Compound	Space group	System	Functional	Remark	Result
KLaTi$_{2}$O$_{6}$	P4/mmm	-	HSE06	-	calculated direct band gap 3.564 eV
HfMnZn	Ama2	-	RPBE	doubtful	atomic volume 16 A^3/atom
sodium hexafluorobismuthate	Fm-3m	in the NaSbF<sub>6</sub> lattice	rev-vdW-DF2	doubtful	harmonic mean of the directional hole effective masses 4.132 mₑ
ordered Ga$_{0.75}$Al$_{0.25}$As	P3m1	-	PBEsol	-	a 4.011 Å; length of lattice vector c 26.41 Å; theoretical density 4.836 g/cm³; mean nearest-neighbor separation 2.460 Å; shortest Al–neighbor distance in the first coordination shell 2.457 Å; maximum first-shell bond length around aluminum 2.469 Å